DFT results

amorphous WO₃ with 4.1 OH/nm² (model of the native oxide on W), reaction O-H* + MoO2Cl2 → O-MoOCl2(OH)*, A = 1.46 nm², P = 10 Pa by transition-state theory on optB88-vdW//r2SCAN+rVV10 (remark: r2SCAN+rVV10 missed its lab check on sticking probabilities; one patch of a glass that a learned potential made; the product can fall back, so it assumes a further step that takes 1 s; with estimated vibrations) => log10(r_net / s⁻¹) per site at 150 °C, competing reactions neglected -4.0, log10(r_net / s⁻¹) per site at 250 °C, competing reactions neglected -5.9, log10(r_net / s⁻¹) per site at 350 °C, competing reactions neglected -7.2, log10(r_net / s⁻¹) per site at 450 °C, competing reactions neglected -8.1
amorphous SiO₂ with a methylated surface, used as a model of SiOCH, having 2.8 Si-CH₃ and 1.4 OH per square nanometer, reaction O-H* + HfCp2Me2 → O-Hf(C5H5)2Me* + CH4 (HfCp2Me2 = bis(cyclopentadienyl)dimethylhafnium), A = 1.45 nm², P = 10 Pa by transition-state theory on r2SCAN+rVV10 (remark: this method missed its lab check on sticking probabilities; one patch of a glass that a learned potential made; the slab may have a lower form) => log10(r_net / s⁻¹) per site at 150 °C, competing reactions neglected 0.7, log10(r_net / s⁻¹) per site at 250 °C, competing reactions neglected 0.0, log10(r_net / s⁻¹) per site at 350 °C, competing reactions neglected -0.5, log10(r_net / s⁻¹) per site at 450 °C, competing reactions neglected -0.8
amorphous Si3N4 with 4.3 NH2 and 4.3 NH per nm², reaction [C11H19O2]* + Ru(EtCp)2 → EtCp* + [C11H19O2]Ru(EtCp) (Ru(EtCp)2 = bis(ethylcyclopentadienyl)ruthenium) at a full inhibitor layer of 2,2,6,6-tetramethyl-3,5-heptanedione (enol) (bound by Hthd + NH2* → C11H19O2* + NH3; 1.7 per nm²), 1.16 nm² cell, gas at 10 Pa by transition-state theory on rev-vdW-DF2//r2SCAN+rVV10 (remark: not checked against measurements; from a constrained structure, not a true saddle; its edge-sharing tetrahedra may be unusually reactive; one patch of a glass that a learned potential made; the final products' energy is unknown; the slab has a lower form; with estimated vibrations) => log10(r_net / s⁻¹) per site at 150 °C, competing reactions neglected -118.3, log10(r_net / s⁻¹) per site at 250 °C, competing reactions neglected -96.0, log10(r_net / s⁻¹) per site at 350 °C, competing reactions neglected -80.8
bare Cu(111), reaction [C2H3O2]* + Hf(MeCp)2Me(OMe) → Me* + [C2H3O2]Hf(MeCp)2(OMe)* (Hf(MeCp)2Me(OMe) = methoxo(methyl)bis(methylcyclopentadienyl)hafnium) at a full inhibitor layer of acetic acid (bound by AcOH → C2H3O2* + ½ H2; 6.7 per nm²), less one molecule per cell,, 1.48 nm² cell, gas at 10 Pa by transition-state theory on optB88-vdW//r2SCAN+rVV10 (remark: not checked against measurements; an unconfirmed saddle; with estimated vibrations) => log10(r_net / s⁻¹) per site at 150 °C, competing reactions neglected -8.7, log10(r_net / s⁻¹) per site at 250 °C, competing reactions neglected -7.7, log10(r_net / s⁻¹) per site at 350 °C, competing reactions neglected -7.0
amorphous Al2O3 with 7.2 OH per nm², reaction [C2H3O2]* + AlMe2(OiPr) → Me* + [C2H3O2]AlMe(OiPr)* (AlMe2(OiPr) = isopropoxodimethylaluminium) at a full inhibitor layer of acetic acid (bound by AcOH + OH* → C2H3O2* + H2O; 5.4 per nm²), 1.11 nm² cell, gas at 10 Pa by transition-state theory on optB88-vdW//r2SCAN+rVV10 (remark: not checked against measurements; one patch of a glass that a learned potential made; the product can fall back, so it assumes a further step that takes 1 s; the reference layer relaxed to a lower form; the slab has a lower form; with estimated vibrations) => log10(r_net / s⁻¹) per site at 150 °C, competing reactions neglected -21.7, log10(r_net / s⁻¹) per site at 250 °C, competing reactions neglected -21.1, log10(r_net / s⁻¹) per site at 350 °C, competing reactions neglected -20.7
clean (0001) surface of ruthenium, reaction HfCl4 → HfCl3* + Cl* at a full inhibitor layer of diethyl disulfide (bound by Et2S2 → 2 C2H5S*; 2.5 per nm²), A = 1.57 nm², P = 10 Pa by transition-state theory on optB88-vdW//r2SCAN+rVV10 (remark: not checked against measurements; the inhibitors move aside, over an unknown barrier; the product can fall back, so it assumes a further step that takes 1 s; the top may be a constrained point on the way into the layer; with estimated vibrations) => log10(r_net / s⁻¹) per site at 150 °C, competing reactions neglected -1.9, log10(r_net / s⁻¹) per site at 250 °C, competing reactions neglected -3.3, log10(r_net / s⁻¹) per site at 350 °C, competing reactions neglected -4.9
amorphous Ta₂O₅ surface with an OH density of 4.7 nm⁻², reaction O-H* + MoO2Cl2 → O-MoO2Cl* + HCl at a full inhibitor layer of trimethoxy(propyl)silane (bound by Si(nPr)(OMe)3 + H* → SiC5H13O2* + CH4O; 1.6 per nm²), less one molecule per cell,, A = 1.27 nm², P = 10 Pa by transition-state theory on ωB97M-V//r2SCAN+rVV10 (remark: not checked against measurements; an unconfirmed saddle; one patch of a glass that a learned potential made; the slab has a lower form; with estimated vibrations) => log10(r_net / s⁻¹) per site at 250 °C, competing reactions neglected 3.7, log10(r_net / s⁻¹) per site at 400 °C, competing reactions neglected 3.1, log10(r_net / s⁻¹) per site at 550 °C, competing reactions neglected 2.6
bare TiN(100), reaction Mo(PhEt)2 → C16H19Mo* + H* (by C-H scission, on the surface's metal atoms; Mo(PhEt)2 = bis(ethylbenzene)molybdenum) at a full inhibitor layer of aniline (bound by aniline → C6H6N* + ½ H2; 4.5 per nm²), 1.78 nm² cell, gas at 10 Pa by transition-state theory on optB88-vdW//r2SCAN+rVV10 (remark: not checked against measurements; a structure isn't fully relaxed; from a constrained structure, not a true saddle; the final products' energy is unknown; with estimated vibrations) => log10(r_net / s⁻¹) per site at 150 °C, competing reactions neglected -42.5, log10(r_net / s⁻¹) per site at 250 °C, competing reactions neglected -34.7, log10(r_net / s⁻¹) per site at 350 °C, competing reactions neglected -29.4
clean C54-TiSi₂(001), reaction Hf(NMe2)4 → Hf(NMe2)3* + NMe2* (Hf(NMe2)4 = tetrakis(dimethylamido)hafnium) at a full inhibitor layer of pyridine (bound by pyridine → C5H4N* + H*; 3.8 per nm²), A = 1.57 nm², P = 10 Pa by transition-state theory on optB88-vdW//r2SCAN+rVV10 (remark: not checked against measurements; an unconfirmed saddle; the inhibitors move aside, over an unknown barrier; the product can fall back, so it assumes a further step that takes 1 s; the slab has a lower form; with estimated vibrations) => log10(r_net / s⁻¹) per site at 150 °C, competing reactions neglected -31.0, log10(r_net / s⁻¹) per site at 250 °C, competing reactions neglected -27.3, log10(r_net / s⁻¹) per site at 350 °C, competing reactions neglected -25.9
clean (110) surface of molybdenum, reaction Hf(NMe2)4 → Hf(NMe2)3* + NMe2* (Hf(NMe2)4 = tetrakis(dimethylamido)hafnium) at a full inhibitor layer of butanethiol (bound by BuSH → C4H9S* + ½ H2; 5.9 per nm²), A = 1.54 nm², P = 10 Pa by transition-state theory on r2SCAN+rVV10 (remark: not checked against measurements; a surface atom is drawn up, over an unknown barrier; from a constrained structure, not a true saddle; the final products' energy is unknown; with estimated vibrations) => log10(r_net / s⁻¹) per site at 150 °C, competing reactions neglected -87.8, log10(r_net / s⁻¹) per site at 250 °C, competing reactions neglected -72.2, log10(r_net / s⁻¹) per site at 350 °C, competing reactions neglected -61.6
amorphous HfO₂ surface with an OH density of 6.7 nm⁻², reaction OH* + MeSO3H → O3SMe* + H2O (MeSO3H = methanesulfonic acid), A = 1.19 nm², P = 10 Pa by transition-state theory on r2SCAN+rVV10 (remark: this method missed its lab check on sticking probabilities; no saddle was found; one patch of a glass that a learned potential made; other bonds change too; with estimated vibrations) => log10(r_net / s⁻¹) per site at 150 °C, competing reactions neglected 4.4, log10(r_net / s⁻¹) per site at 250 °C, competing reactions neglected 4.4, log10(r_net / s⁻¹) per site at 350 °C, competing reactions neglected 3.4, log10(r_net / s⁻¹) per site at 450 °C, competing reactions neglected 3.2
bare W(110), reaction Hf(MeCp)2Me2 → C14H19Hf* + H* (by C-H scission; Hf(MeCp)2Me2 = dimethylbis(methylcyclopentadienyl)hafnium) at a full inhibitor layer of aniline (bound by aniline → C6H6N* + ½ H2; 2.0 per nm²), 1.48 nm² cell, gas at 10 Pa by transition-state theory on rev-vdW-DF2//r2SCAN+rVV10 (remark: not checked against measurements; an unconfirmed saddle; assumes that the H is carried off; with estimated vibrations) => log10(r_net / s⁻¹) per site at 150 °C, competing reactions neglected 0.3, log10(r_net / s⁻¹) per site at 250 °C, competing reactions neglected -0.4, log10(r_net / s⁻¹) per site at 350 °C, competing reactions neglected -0.8
amorphous TiO₂ surface with an OH density of 4.1 nm⁻², reaction TiCl4 → TiCl3* + Cl*, A = 1.46 nm², P = 10 Pa by transition-state theory on r2SCAN+rVV10 (remark: this method missed its lab check on sticking probabilities; one patch of a glass that a learned potential made; the adsorbed molecule has a nearly broken bond; the product can fall back, so it assumes a further step that takes 1 s; with estimated vibrations) => log10(r_net / s⁻¹) per site at 150 °C, competing reactions neglected -2.5, log10(r_net / s⁻¹) per site at 250 °C, competing reactions neglected -2.1, log10(r_net / s⁻¹) per site at 350 °C, competing reactions neglected -3.5, log10(r_net / s⁻¹) per site at 450 °C, competing reactions neglected -4.8
Si(100)-(2×1) with H-Si-Si-H surface dimers (one H per dimer atom), reaction Ru(C6H6)(chd) → RuC12H14(H)* (in which its Ru-C bond parts, with what it took from the surface in brackets; Ru(C6H6)(chd) = (benzene)(1,3-cyclohexadiene)ruthenium), A = 1.18 nm², P = 10 Pa by transition-state theory on HSE06-D3(BJ)//r2SCAN+rVV10 (remark: r2SCAN+rVV10 missed its lab check on sticking probabilities; a lower path may exist; the product can fall back, so it assumes a further step that takes 1 s; with estimated vibrations) => log10(r_net / s⁻¹) per site at 150 °C, competing reactions neglected -10.3, log10(r_net / s⁻¹) per site at 250 °C, competing reactions neglected -10.5, log10(r_net / s⁻¹) per site at 350 °C, competing reactions neglected -11.2, log10(r_net / s⁻¹) per site at 450 °C, competing reactions neglected -11.7
wurtzite CoO(0001) with 5.7 bridging OH per nm² (a model of cobalt's native oxide), reaction pyridine → C5H4N* + H* (by C-H scission), 1.40 nm² cell, gas at 10 Pa by transition-state theory on r2SCAN+rVV10 (remark: this method missed its lab check on sticking probabilities; a by-product's leaving isn't counted; a lower path may exist; includes a rearrangement of the surface; other bonds change too; the product can fall back, so it assumes a further step that takes 1 s) => log10(r_net / s⁻¹) per site at 150 °C, competing reactions neglected -5.4, log10(r_net / s⁻¹) per site at 250 °C, competing reactions neglected -6.0, log10(r_net / s⁻¹) per site at 350 °C, competing reactions neglected -7.1, log10(r_net / s⁻¹) per site at 450 °C, competing reactions neglected -7.8
OH-covered Cu₂O(100) (5.6 bridging OH per nm²), a model for native Cu oxide, reaction O-H* + HfCp2Me2 → O-Hf(C5H5)2Me* + CH4 (HfCp2Me2 = bis(cyclopentadienyl)dimethylhafnium), A = 1.43 nm², P = 10 Pa by transition-state theory on rev-vdW-DF2//r2SCAN+rVV10 (remark: this method missed its lab check on sticking probabilities) => log10(r_net / s⁻¹) per site at 150 °C, competing reactions neglected 0.7, log10(r_net / s⁻¹) per site at 250 °C, competing reactions neglected 0.1, log10(r_net / s⁻¹) per site at 350 °C, competing reactions neglected -0.3, log10(r_net / s⁻¹) per site at 450 °C, competing reactions neglected -0.6
bare Co(0001), reaction EtOH → C2H5O* + H* (by C-H scission; EtOH = ethanol), 0.84 nm² cell, gas at 10 Pa by transition-state theory on optB88-vdW//r2SCAN+rVV10 (remark: r2SCAN+rVV10 missed its lab check on sticking probabilities; assumes that the H is carried off) => log10(r_net / s⁻¹) per site at 150 °C, competing reactions neglected -2.0, log10(r_net / s⁻¹) per site at 250 °C, competing reactions neglected -1.6, log10(r_net / s⁻¹) per site at 350 °C, competing reactions neglected -1.4, log10(r_net / s⁻¹) per site at 450 °C, competing reactions neglected -1.1
AlN(0001) with three NH₂ and one NH₃ per four surface Al atoms, reaction NH2* + Hacac → acac* + NH3 (Hacac = acetylacetone (enol)), A = 1.00 nm², P = 10 Pa by transition-state theory on optB88-vdW//r2SCAN+rVV10 (remark: r2SCAN+rVV10 missed its lab check on sticking probabilities; an upper limit; from a constrained structure, not a true saddle; the polar slab has an unscreened field; with estimated vibrations) => log10(r_net / s⁻¹) per site at 150 °C, competing reactions neglected -39.8, log10(r_net / s⁻¹) per site at 250 °C, competing reactions neglected -32.2, log10(r_net / s⁻¹) per site at 350 °C, competing reactions neglected -27.0, log10(r_net / s⁻¹) per site at 450 °C, competing reactions neglected -23.2